dried amorphous SiO₂ surface with strained, exposed Si and a free OH density of 1.4 nm⁻², O atom (bonded to H and C) of intact adsorbed HCOOH, adsorbed at an areal density of 0.69/nm² by PBEsol ΔSCF on r2SCAN+rVV10 geometries (remark: not checked against measurements; one small patch, and a learned potential made the glass; the surface is metastable, as it has a lower form; at best metastable, as a reacted form is lower; less sure, as electrons probably drifted into a level that the hole pulls down) => core-level O 1s binding-energy shift (relative to O bonded to H and C in gaseous HCOOH) 1.71 eV
α-tin(II) oxide, oxygen divacancy, charge +2, atom: O with 4 Sn at 2.15 to 2.43 Å, 2.4 Å from the defect by PBEsol ΔSCF on r2SCAN geometries (remark: such values missed their lab check) => core-level O 1s binding-energy shift (relative to the perfect crystal) 0.24 eV